DFT results

According to r²SCAN+rVV10, Rb5GaAs2 [R-3m] has an average imaginary part of the interband relative permittivity (800–2500 nm) of 4.0.
At the r2SCAN meta-GGA level, orthorhombic Zr3NiIr2In2Al [Amm2] shows an average imaginary part of the interband relative permittivity (800–2500 nm) of 28.
At the r2SCAN meta-GGA level, tetragonal TiPd9Te2 [P4/mmm] shows an average imaginary part of the interband relative permittivity (800–2500 nm) of 39.
At the r2SCAN meta-GGA level, orthorhombic TiPd3Cu [Cmcm] shows an average imaginary part of the interband relative permittivity (800–2500 nm) of 35.